Simulation summary

According to r²SCAN+rVV10, SiTe2 [P2_1/c] has a mean phonon frequency ⟨ω⟩ for Si atoms of 322 cm^-1 and a mean phonon frequency ⟨ω⟩ for Te atoms of 96 cm^-1.

According to r²SCAN, La2HfO5 [Pnma] has a mean phonon frequency ⟨ω⟩ for La atoms of 138 cm^-1, a mean phonon frequency ⟨ω⟩ for Hf atoms of 176 cm^-1 and a mean phonon frequency ⟨ω⟩ for O atoms of 389 cm^-1.

At the r²SCAN+U level, Al4Cr2O9 [P-3c1] shows a mean phonon frequency ⟨ω⟩ for Al atoms of 423 cm^-1, a mean phonon frequency ⟨ω⟩ for Cr atoms of 339 cm^-1 and a mean phonon frequency ⟨ω⟩ for O atoms of 528 cm^-1.

According to r²SCAN, Li2CdSiO4 [Pmn2_1] has a mean phonon frequency ⟨ω⟩ for Li atoms of 432 cm^-1, a mean phonon frequency ⟨ω⟩ for Cd atoms of 124 cm^-1, a mean phonon frequency ⟨ω⟩ for Si atoms of 577 cm^-1 and a mean phonon frequency ⟨ω⟩ for O atoms of 480 cm^-1.

At the r²SCAN level, CaGaIrO6 [P-31c] shows a mean phonon frequency ⟨ω⟩ for Ca atoms of 190 cm^-1, a mean phonon frequency ⟨ω⟩ for Ga atoms of 200 cm^-1, a mean phonon frequency ⟨ω⟩ for Ir atoms of 193 cm^-1 and a mean phonon frequency ⟨ω⟩ for O atoms of 432 cm^-1.

At the r²SCAN level, NiTi3S6 [R-3] shows a mean phonon frequency ⟨ω⟩ for Ni atoms of 133 cm^-1, a mean phonon frequency ⟨ω⟩ for Ti atoms of 198 cm^-1 and a mean phonon frequency ⟨ω⟩ for S atoms of 268 cm^-1.

According to r²SCAN, Li4GeS4 [Pnma] has a mean phonon frequency ⟨ω⟩ for Li atoms of 294 cm^-1, a mean phonon frequency ⟨ω⟩ for Ge atoms of 211 cm^-1 and a mean phonon frequency ⟨ω⟩ for S atoms of 229 cm^-1.

According to r²SCAN, YMgAlS4 [Imma] has a mean phonon frequency ⟨ω⟩ for Y atoms of 151 cm^-1, a mean phonon frequency ⟨ω⟩ for Mg atoms of 212 cm^-1, a mean phonon frequency ⟨ω⟩ for Al atoms of 303 cm^-1 and a mean phonon frequency ⟨ω⟩ for S atoms of 238 cm^-1.

At the r²SCAN level, AgCuMgF6 [P-31c] shows a mean phonon frequency ⟨ω⟩ for Ag atoms of 104 cm^-1, a mean phonon frequency ⟨ω⟩ for Cu atoms of 263 cm^-1, a mean phonon frequency ⟨ω⟩ for Mg atoms of 334 cm^-1 and a mean phonon frequency ⟨ω⟩ for F atoms of 282 cm^-1.

At the r²SCAN+U level, RbUO3 [Pm-3m] shows a mean phonon frequency ⟨ω⟩ for Rb atoms of 103 cm^-1, a mean phonon frequency ⟨ω⟩ for U atoms of 158 cm^-1 and a mean phonon frequency ⟨ω⟩ for O atoms of 318 cm^-1.

According to r²SCAN, BiGaRuO6 [P42nm] has a mean phonon frequency ⟨ω⟩ for Bi atoms of 145 cm^-1, a mean phonon frequency ⟨ω⟩ for Ga atoms of 211 cm^-1, a mean phonon frequency ⟨ω⟩ for Ru atoms of 267 cm^-1 and a mean phonon frequency ⟨ω⟩ for O atoms of 438 cm^-1.

According to r²SCAN, KNa2AuO2 [Pnnm] has a mean phonon frequency ⟨ω⟩ for K atoms of 126 cm^-1, a mean phonon frequency ⟨ω⟩ for Na atoms of 200 cm^-1, a mean phonon frequency ⟨ω⟩ for Au atoms of 94 cm^-1 and a mean phonon frequency ⟨ω⟩ for O atoms of 360 cm^-1.

According to r²SCAN+U, K2Mn(SO4)2·2H2O [P-1] has a mean phonon frequency ⟨ω⟩ for K atoms of 124 cm^-1, a mean phonon frequency ⟨ω⟩ for Mn atoms of 180 cm^-1, a mean phonon frequency ⟨ω⟩ for H atoms of 1698 cm^-1, a mean phonon frequency ⟨ω⟩ for S atoms of 677 cm^-1 and a mean phonon frequency ⟨ω⟩ for O atoms of 474 cm^-1.

At the r²SCAN+rVV10 level, CuInTeS [I2_12_12_1] shows a mean phonon frequency ⟨ω⟩ for Cu atoms of 113 cm^-1, a mean phonon frequency ⟨ω⟩ for In atoms of 118 cm^-1, a mean phonon frequency ⟨ω⟩ for Te atoms of 118 cm^-1 and a mean phonon frequency ⟨ω⟩ for S atoms of 247 cm^-1.

At the r²SCAN level, Tb2SnS5 [Pbam] shows a mean phonon frequency ⟨ω⟩ for Tb atoms of 104 cm^-1, a mean phonon frequency ⟨ω⟩ for Sn atoms of 138 cm^-1 and a mean phonon frequency ⟨ω⟩ for S atoms of 242 cm^-1.

At the r²SCAN+U+rVV10 level, MnTiF6·6H2O [R-3] shows a mean phonon frequency ⟨ω⟩ for Mn atoms of 177 cm^-1, a mean phonon frequency ⟨ω⟩ for Ti atoms of 358 cm^-1, a mean phonon frequency ⟨ω⟩ for O atoms of 381 cm^-1, a mean phonon frequency ⟨ω⟩ for H atoms of 1674 cm^-1 and a mean phonon frequency ⟨ω⟩ for F atoms of 273 cm^-1.

At the r²SCAN level, Ca2NbO3N [Cmc21] shows a mean phonon frequency ⟨ω⟩ for Ca atoms of 228 cm^-1, a mean phonon frequency ⟨ω⟩ for Nb atoms of 258 cm^-1, a mean phonon frequency ⟨ω⟩ for O atoms of 400 cm^-1 and a mean phonon frequency ⟨ω⟩ for N atoms of 519 cm^-1.

At the r²SCAN+U level, NiTeO4 [P21/c] shows a mean phonon frequency ⟨ω⟩ for Ni atoms of 222 cm^-1, a mean phonon frequency ⟨ω⟩ for Te atoms of 256 cm^-1 and a mean phonon frequency ⟨ω⟩ for O atoms of 473 cm^-1.

According to r²SCAN, TlInS2 [R-3m] has a mean phonon frequency ⟨ω⟩ for Tl atoms of 41 cm^-1, a mean phonon frequency ⟨ω⟩ for In atoms of 112 cm^-1 and a mean phonon frequency ⟨ω⟩ for S atoms of 205 cm^-1.

According to r²SCAN+U, Sr3MnTi2O9 [P-3m1] has a mean phonon frequency ⟨ω⟩ for Sr atoms of 133 cm^-1, a mean phonon frequency ⟨ω⟩ for Mn atoms of 340 cm^-1, a mean phonon frequency ⟨ω⟩ for Ti atoms of 312 cm^-1 and a mean phonon frequency ⟨ω⟩ for O atoms of 403 cm^-1.

According to r²SCAN, Pr2SnS5 [Pbam] has a mean phonon frequency ⟨ω⟩ for Pr atoms of 109 cm^-1, a mean phonon frequency ⟨ω⟩ for Sn atoms of 131 cm^-1 and a mean phonon frequency ⟨ω⟩ for S atoms of 228 cm^-1.

According to r²SCAN+U, K2NiO2 [I4/mmm] has a mean phonon frequency ⟨ω⟩ for K atoms of 132 cm^-1, a mean phonon frequency ⟨ω⟩ for Ni atoms of 203 cm^-1 and a mean phonon frequency ⟨ω⟩ for O atoms of 353 cm^-1.

According to r²SCAN+U, Co3V2O8 [Cmc21] has a mean phonon frequency ⟨ω⟩ for Co atoms of 202 cm^-1, a mean phonon frequency ⟨ω⟩ for V atoms of 408 cm^-1 and a mean phonon frequency ⟨ω⟩ for O atoms of 438 cm^-1.

According to r²SCAN, Y6Al2O [Fm-3m] has a mean phonon frequency ⟨ω⟩ for Y atoms of 118 cm^-1, a mean phonon frequency ⟨ω⟩ for Al atoms of 186 cm^-1 and a mean phonon frequency ⟨ω⟩ for O atoms of 323 cm^-1.